DFT results

Formula; System; Theory; Remark; Infrared intensity gained (per cell, as that of one line of the same height) [km/mol]
α-cristobalite SiO2(101) with 4.9 single silanols per nm²; gain peak (mostly the Si-O stretch of O bonded to Hf and Si) in the infrared difference spectrum (after less before, reacting groups only, field normal to the surface, 20 cm-1 line width) of the step O-HfCl3* + H → O-HfCl2* + HCl (earlier: HfCl4 binds at O-H and loses Cl as HCl), 1.6 nm² cell; r2SCAN+rVV10; "not checked against measurements; the product may have lower forms"; 150
Si(100)-(2×1) surface made up of H–Si–Si–NH2 dimers with all NH2 groups on one side of the row; gain peak (mostly the scissor of CH2 bonded to C and N) in the infrared difference spectrum (after less before, reacting groups only, field normal to the surface, 20 cm-1 line width) of the step N-H* + Hf(NEtMe)4 → N-Hf(NEtMe)3* + HNEtMe, 1.2 nm² supercell; r2SCAN+rVV10; "not checked against measurements; the product may have lower forms"; 8.8